Computed values

We ran LDA against the same mixture on CaS·2H2O (space group P4mm, No. 99) (compare: mixture) and found that its energy in LDA above the mixture of its competing phases is 62 meV per atom. When Pt2GaI7 (space group I41, No. 80) (compare: mixture) is calculated with LDA against the same mixture, the energy in LDA above the mixture of its competing phases is 100 meV per atom. We ran LDA against the same mixture on double perovskite Ba2ScNbO6 (space group Fm-3m) (compare: mixture) and found that its energy in LDA above the mixture of its competing phases is -89 meV per atom. When K2AgF6 (space group C2/m, No. 12) (compare: mixture) is calculated with LDA against the same mixture, the energy in LDA above the mixture of its competing phases is -75 meV per atom. When Mn5Si3-type Zr5Si3 (space group P63/mcm) (compare: mixture) is calculated with LDA against the same mixture, the energy in LDA above the mixture of its competing phases is 31 meV per atom. We ran LDA against the same mixture on CaIr4Zn2Ge2 (space group I4/mmm) (compare: mixture) and found that its energy in LDA above the mixture of its competing phases is 43 meV per atom. When LiRhSiO4 (space group Imma, No. 74) (compare: mixture) is calculated with LDA against the same mixture, the energy in LDA above the mixture of its competing phases is -3 meV per atom. We ran LDA against the same mixture on BiZnO2Cl (space group P4mm) (compare: mixture) and found that its energy in LDA above the mixture of its competing phases is 54 meV per atom. We ran LDA against the same mixture on Zn(OH)2·2H2O (space group C2, No. 5) (compare: mixture) and found that its energy in LDA above the mixture of its competing phases is 28 meV per atom. When YAlB4 (space group Cmmm, No. 65) (compare: mixture) is calculated with LDA against the same mixture, the energy in LDA above the mixture of its competing phases is -13 meV per atom. When Al3B2P3O12(PO4)2 (space group I-4) (compare: mixture) is calculated with LDA against the same mixture, the energy in LDA above the mixture of its competing phases is 31 meV per atom. When CaZrTeO6 (space group P312) (compare: mixture) is calculated with LDA against the same mixture, the energy in LDA above the mixture of its competing phases is 60 meV per atom. We ran LDA against the same mixture on Cs2CuVS4 (space group Fddd) (compare: mixture) and found that its energy in LDA above the mixture of its competing phases is -24 meV per atom. When Ni(OH)3 (space group R3) (compare: mixture) is calculated with LDA against the same mixture, the energy in LDA above the mixture of its competing phases is -141 meV per atom. When BaSr2As2 (space group P-3m1, No. 164) (compare: mixture) is calculated with LDA against the same mixture, the energy in LDA above the mixture of its competing phases is 21 meV per atom. When BeMnO2 (space group P-4m2, No. 115) (compare: mixture) is calculated with LDA against the same mixture, the energy in LDA above the mixture of its competing phases is -24 meV per atom.